Calculated properties

| Crystal | Space group | Functional | Wavelength of the reflectance dip [nm] | R_min at the reflectivity dip [%] |
|---|---|---|---|---|
| Th3Al2C2 | I4/mmm | r2SCAN | 440 | 47 |
| tetragonal La7SiBi2N2 | I4/mmm | r2SCAN+rVV10 | 740 | 33 |
| tetragonal AgAu4Zn5 | P4/mmm | r2SCAN | 450 | 63 |
| orthorhombic Y3AlGe3 | Cmcm | r2SCAN | 490 | 45 |